DFT results

Q: What does r2SCAN with HSE06 band edges give for Ru on the Al site (Ru_Al) in aluminium nitride (remark: less sure for a partly filled d or f shell; the host's gap may be too narrow)?
A: The ε(1-/2-) − Ev is 4.41 eV and the Ec − ε(1-/2-) is 1.19 eV.

Q: What does r²SCAN give for Si3Ge in the P-4m2 structure with 0.694% substitution of Si by Sn (2.5×10²⁰ cm⁻³) (ordered alloy, periodic array of neutral dopants, site beside 2 Si and 2 Ge, at the undoped r2SCAN lattice, site symmetry mm2, no spin-orbit coupling) (remark: not checked against measurements; another form is close in energy, and other methods may prefer it)?
A: The rms electron–impurity matrix element times supercell volume at momentum transfer 0.38 Å⁻¹, 0.18 eV from the band edge is 15 eV Å³.

Task: estimate the RPBE//r2SCAN+rVV10 result for the ligand transfer F* + Si(CH3)4 → CH3* + SiF(CH3)3, which hands CH3 to a top Ga atom (originally bonded to 3 F and 2 O) on fluorinated β-Ga2O3(010), with 11.6 F per nm² (1.37 nm² cell) (remark: not checked against measurements; the surface is metastable, as it has a lower form).
Answer: E_ads before reaction (negative = bound) 0.48 eV, energy of reaction from the isolated reactants to the adsorbed products, without desorption -0.44 eV and energy change of reaction at infinite separation of reactants and products, using the lowest-energy form of the surface found -1.00 eV

Q: What does r2SCAN ΔSCF on r2SCAN+rVV10 geometries give for a surface W atom (bonded to 10 W, and to O and Ru of the adsorbate; 0.1 Å above the adsorbate-free surface's top heavy atom; one of 2 alike) beside reacted RuO4 (split into Ru (on W) and 4 × O (on W)) on adsorbate-free W (110) facet (surface concentration Γ = 0.88 nm⁻²) (remark: its lab check passed, but had no case like this; other products may be lower)?
A: The W 4f7/2 core-level binding energy relative to EF (calibrated against one experimental peak) is 31.46 eV, the ΔBE(W 4f7/2) vs. the substrate peak is 0.07 eV, the W 4f7/2 initial-state shift vs. the substrate line is 0.22 eV and the final-state relaxation term in BE(W 4f7/2) − BE(substrate W 4f7/2) is -0.15 eV.

Task: estimate the r2SCAN+rVV10 result for the ligand transfer F* + SiCl2(CH3)2 → Cl* + SiFCl(CH3)2, which hands Cl to a top Hf atom (originally bonded to 6 F) on HfF4(100) (1.52 nm² cell) (remark: this method missed its lab check on barriers).
Answer: ΔE‡ relative to the adsorbed state 1.01 eV, relative energy of the transition state, with the separated reactants as zero 0.05 eV, reverse reaction barrier with the products still adsorbed 0.99 eV and overall barrier including desorption (largest rise from any state to a later one) 1.01 eV

Task: estimate the HSE06 on r2SCAN geometries result for an O atom (of a hydroxyl; neighbours In at 2.15 Å (which has 6 O), In at 2.19 Å (5 O), Zn at 2.42 Å (5 O); H at 0.985 Å; 0.98 Å from the defect) at interstitial H (charge +1; as a hydroxyl; nearest metals In at 2.4 Å, In at 2.6 Å, Ga at 2.6 Å, Ga at 2.6 Å and Zn at 2.7 Å) in amorphous In-Ga-Zn oxide (In:Ga:Zn = 3:2:1) (remark: such values missed their lab check; a learned potential made the glass).
Answer: C_Q (e²qQ/h) of ¹⁷O -4.94 MHz and electric-field-gradient (EFG) asymmetry η 0.79

Task: estimate the ωB97M-V//r2SCAN+rVV10 result for acetic acid adsorbed on hydroxylated monoclinic HfO2(001), with 7.6 bridging OH per nm² (coverage 0.95 per nm², intact) (remark: not checked against measurements; at best metastable, as a reacted form is lower in r2SCAN+rVV10).
Answer: E_slab+ads − E_slab − E_ads,free -1.33 eV

Q: What does r2SCAN+rVV10 give for Sc-substituted SrTiO3 perovskite (2 Sc replacing Ti, 1 O vacancy, 8-f.u. cell) (lowest-energy configuration found, zero stress, space group P1) (remark: not checked against measurements)?
A: The avg. bond distance for Sr is 2.731 Å, the minimum bond length around Sr is 2.531 Å, the effective coordination number (ECN) of strontium is 10.3, the max. Sr displacement from ideal site is 0.17 Å, the avg. bond distance for Sc is 2.076 Å and the minimum bond length around Sc is 2.027 Å.

Task: estimate the LAK on r2SCAN geometries result for a Ga atom (neighbours O at 1.81, 1.83, 1.86 and 1.89 Å; nearest metal Zn at 2.68 Å; 3.72 Å from the defect) at an O vacancy (charge +1; the missing O was bonded to 2 Ga and 1 Zn; nearest metals Ga at 1.8 Å, Zn at 2.0 Å, Ga at 2.6 Å, Ga at 3.0 Å and Zn at 3.5 Å) in a-InGaZnO4 (cooling rate 3 K/ps) (remark: a learned potential made the glass; this form is never the stable one in HSE06).
Answer: s-projected atomic spin population (PAW sphere) 0.003 electrons, p-orbital spin population in the atom's PAW sphere 0.003 electrons and net spin of d character in the atom's projector augmented-wave sphere 0.001 electrons

Task: estimate the ωB97M(2)//PBE0-D3(BJ) result for the gas-phase reaction Pt(acac)2 + NH3 → Pt(NH2)(acac) + Hacac (acac: acetylacetonato) (remark: not checked against measurements).
Answer: reaction enthalpy change, ΔH_rxn (298 K) 169.7 kJ/mol

Task: estimate the transition-state theory on PBE0-D3(BJ) result for the gas-phase reaction SbH2(OMe) → SbH3 + HCHO (remark: not checked against measurements).
Answer: log10 of the HPL rate constant k∞ in s⁻¹ at 200 °C -12.4, log10 of the HPL rate constant k∞ in s⁻¹ at 300 °C -7.9 and log10 of the HPL rate constant k∞ in s⁻¹ at 400 °C -4.8

Task: estimate the HSE06 on r2SCAN geometries result for an O atom (bonded to 2 In and 1 Zn; 2.94 Å from the defect) at an O vacancy holding two H (charge 0; as two H on metals; the missing O was bonded to 1 In, 1 Ga and 2 Zn; nearest metals Zn at 1.9 Å, Ga at 1.9 Å, Zn at 2.2 Å, In at 2.8 Å and Ga at 3.4 Å) in amorphous In-Ga-Zn oxide (In:Ga:Zn = 3:1:2) (remark: such values missed their lab check; a learned potential made the glass).
Answer: C_Q (e²qQ/h) of ¹⁷O 4.66 MHz